Calculated properties

Crystal & Space group & Case & Theory & Result \\
\hline
Y4AgAl3 & - & slab cut parallel to the (110) plane, thickness ~10 Å, In replacing the outermost Al atoms & HISS & workfunction 3.47 eV \\
IrPt2 & P-3m1 & (10-10) facet, 12.0 Å thin film & HSE & calculated electronic band gap 0.00 eV \\
K2NbSnO6 & Fm-3m & neutral Sn vacancy defect, 40 atoms per supercell & GGA-PBEsol & DOS within ~0.4 eV of E_F 0.339 states/eV per atom \\
In4SnSe8 & R3m & I replacing Se (next to 3 In), sublattice concentration 1/16 & BEEF-vdW & calculated HOMO-LUMO gap 0.000 eV \\